gaseous PtMe2(cod), name: (1,5-cyclooctadiene)dimethylplatinum by ωB97X-D3(BJ) -> shortest Pt-C distance (center to ligand) 2.058 Å, longest Pt-C distance (center to ligand) 2.234 Å, C-Pt-C angle 86 degrees, C-Pt-cod angle 137 degrees
gaseous Pt(MeCp)Me2⁻, singlet, anion of: dimethyl(methylcyclopentadienyl)platinum by ωB97X-D3(BJ) -> shortest Pt-C distance (center to ligand) 2.043 Å, longest Pt-C distance (center to ligand) 2.845 Å, C-Pt-C angle 84 degrees, C-Pt-MeCp angle 136 degrees
gaseous Pt(CH2CHCH2)2 by PBE0-D3(BJ) -> shortest Pt-C distance (centre to ligand) 2.100 Å, longest Pt-C distance (centre to ligand) 2.152 Å, intrinsic atomic orbital charge on the central Pt 0.67 e, Bader charge on the central Pt 0.30 e
gaseous PtMe(cod)⁻, singlet, rearranged, anion of: (1,5-cyclooctadiene)(methyl)platinum by ωB97X-D3(BJ) -> shortest Pt-C distance 2.068 Å
gaseous Pt(MeCp)⁻, singlet, rearranged, anion of: (methylcyclopentadienyl)platinum by ωB97X-D3(BJ) -> shortest Pt-C distance 2.003 Å
gaseous Pt(EtCp)Me3 by PBE0-D3(BJ) -> shortest Pt-C distance (centre to ligand) 2.051 Å, longest Pt-C distance (centre to ligand) 2.328 Å, intrinsic atomic orbital charge on the central Pt 1.02 e, Bader charge on the central Pt 0.53 e
gaseous Pt(MeCp)2 by PBE0-D3(BJ) -> shortest Pt-C distance (centre to ligand) 2.102 Å, longest Pt-C distance (centre to ligand) 2.774 Å, intrinsic atomic orbital charge on the central Pt 0.63 e, Bader charge on the central Pt 0.28 e
gaseous PtMe3(OH), name: hydroxotrimethylplatinum by ωB97X-D3(BJ) -> shortest Pt-C distance (center to ligand) 1.998 Å, longest Pt-C distance (center to ligand) 2.034 Å, Pt-O distance 1.972 Å, smallest C-Pt-C angle 78 degrees, largest C-Pt-C angle 93 degrees, smallest C-Pt-O angle 94 degrees